The initial uptake of tetrakis(dimethylamido)hafnium with no inhibitor on Mo(110), with half a layer of O in threefold hollows (2×1) versus amorphous HfO2 with 6.7 OH per nm² (precursor at 10 Pa) was studied in transition-state theory on rev-vdW-DF2//r2SCAN+rVV10 (no better than guessing on published processes) (remark: this method missed its lab check on sticking probabilities; first steps on ideal surfaces, not a film's selectivity; one patch of a glass that a learned potential made; this approach missed its lab check on selectivity; uptake on O-covered Mo may be too high), where its log10 of the uptake rate on O-covered Mo over that on HfO2 (150 °C) equals 0.0, its log10 of the uptake rate on O-covered Mo over that on HfO2 (250 °C) equals 0.0 and its log10 of the uptake rate on O-covered Mo over that on HfO2 (350 °C) equals 0.2.